Simulation summary

formula; symmetry; system; functional; remark; result
Cs₂PtSb₂; Cmcm, orthorhombic; -; r²SCAN; -; volume 40.3 Å3/atom
Pt₇Ag; Fm3̄m, cubic; -; HSE12; -; DOS within ~0.2 eV of EF 0.738 states/eV per atom
Pt2AgCu3Al2; R3m; -; r²SCAN; -; E_form -0.42 eV/atom
ordered In₀.₄Al₀.₆As₀.₂P₀.₈; R3m, rhombohedral; biaxial ε∥ = +1.6%, (0001) plane; HSE; -; "calculated direct gap Eg,dir 1.853 eV; directionally averaged hole effective mass (harmonic mean) 0.285 m_e; ΔE vs. the undeformed cell 5.986 meV/atom; mean biaxial stress (tension positive) 2.554 GPa"
CaCu₂Si₂; I4/mmm, tetragonal; -; HSE; doubtful: it includes the strain energy of another functional's geometry; E_form -0.37 eV/atom
FeNi₇B₄; Cmm2, orthorhombic; strained +3% in shear between [001] and [010]; HSE; -; magnetic moment 0.39 μ_B/atom
BeTe; F-43m; +2.4% uniaxial strain along [110], other dimensions held; LDA; -; electron effective mass m* 0.35 m_e
HfTiRuFe; P4mm; -; GGA-PBEsol; -; DOS within ~0.2 eV of EF 0.390 states/eV per atom